{"formula": "Al7BN8", "sg": "Cm, no. 8", "case": "Cr_Al, atomically ordered alloy, substitution at the 4b Wyckoff site, 4 neighbouring N atoms, average site–N distance 1.90 Å", "xc": "r2SCAN with HSE06 band edges", "remark": "less sure for a partly filled d or f shell; the host's gap may be too narrow; this method missed its lab check", "charge-state transition level (2+/+) referenced to the VBM [eV]": 1.24, "charge-state transition level (2+/+) under the CBM [eV]": 3.84, "charge-state transition level (+/0) referenced to the VBM [eV]": 2.80, "charge-state transition level (+/0) under the CBM [eV]": 2.28, "charge-state transition level (0/-) referenced to the VBM [eV]": 3.60, "charge-state transition level (0/-) under the CBM [eV]": 1.49}
{"formula": "wurtzite aluminum nitride", "sg": "P6_3mc, no. 186", "case": "Sc_Al–Sc_Al complex, ground-state configuration in each charge state", "xc": "HSE", "remark": "not checked against measurements", "defect relaxation volume for q = 0 [Å³]": 13.8, "dE_f/dε for biaxial strain in the (001) plane, tension positive, q = 0 [meV/%]": -371, "lowest slope of formation energy vs. tensile strain among defect orientations, uniaxial stress along [100], charge 0 [meV/%]": -134, "strain derivative of the defect formation energy for uniaxial stress along [100] (tensile strain positive), charge state 0, maximum over defect orientations [meV/%]": -130}
{"formula": "Sc diffusion along the symmetric tilt grain boundary of hcp Ru with boundary plane (11-21) and tilt axis [1-100]", "xc": "r²SCAN", "remark": "this method missed its lab check", "segregation energy from the Ru lattice interior, most stable bulk site as reference (negative = stable segregation) [eV]": -0.58}
{"formula": "the aqueous conversion of [Ce(C2O4)(H2O)7]⁺ (capped square antiprismatic, doublet, ligand bound by 2 carboxyl O) to [Ce(C2O4)(H2O)5]⁺ (capped trigonal prismatic, doublet, ligand bound by 2 carboxyl O)", "case": "balanced by liquid water; ligand, in any protonation state: oxalate", "xc": "ωB97M-V/SMD//B3LYP-D4 with no outer waters", "remark": "not checked against measurements", "ΔG° at 25 °C [kJ mol⁻¹]": 4.1}
{"formula": "Ge dangling bond (backed by three O) with P in place of the Ge near the interface of GeO2 on Ge(001)", "case": "depth in a-GeO2 = 3.6 Å, relative to interface 2", "xc": "r²SCAN", "remark": "one site in one model; shallow levels aren't counted", "charge state stable for all Fermi levels in the Ge band gap [e]": 0.00}
{"formula": "adlayer of C2H5 on Al/Cu-terminated θ-CuAl2(101)", "case": "surface cell area 1.41 nm²", "xc": "optB88-vdW//rev-vdW-DF2", "remark": "not checked against measurements; the surface itself rearranges; may be far too high, as forms that rebuild the surface were set aside", "ΔE_f per adsorbate at 8.5 nm^-2 vs. CH4(g) and H2(g), mean [eV]": 1.46}
{"formula": "periclase (magnesium oxide)", "case": "Na_Mg–B_Mg complex, ground-state configuration in each charge state", "xc": "r²SCAN", "remark": "the supercell may bias an open shell's anisotropy; not checked against measurements", "(dE_f/dε_∥)_min over orientations, (001) biaxial strain, tension positive, q = -1, E_F = E_VBM [meV/%]": -99, "(dE_f/dε_∥)_max over orientations, (001) biaxial strain, tension positive, q = -1, E_F = E_VBM [meV/%]": -91, "dE_f/dε for uniaxial stress ∥ [110] (ε > 0 in tension, q = -1, E_F = E_VBM, min. over orientations) [meV/%]": -86, "formation energy change per unit tensile strain under [110] uniaxial stress, highest value over orientations, q = -1, E_F at the valence band maximum [meV/%]": 0}
{"formula": "N absorbed interstitially just under the (100) surface of Mo", "case": "1.3 N nm⁻², minimum-energy site for 2.15 Å ≤ depth ≤ 4.3 Å", "xc": "RPBE on rescaled rev-vdW-DF2 geometries", "remark": "the same calculation in rev-vdW-DF2 missed its lab check on pure metals; reference state: run without spin, though it may be magnetic", "relative energy vs. surface N [eV]": 2.60}